Calculated properties

SevenNet-l3i5 (machine-learned potential) predicts that Ni3Pt4Cu in P4/mmm, No. 123 has a bulk modulus K of 201 GPa.
DFT-r2SCAN gives cubic perovskite BaMoO3 in Pm-3m, No. 221 a bulk modulus K of 194 GPa.
DFT-r2SCAN predicts that ZrFeRhTl in F-43m has a bulk modulus K of 174 GPa.
DFT (LDA) gives CaSnC2O6 in R-3 a bulk modulus K of 87 GPa.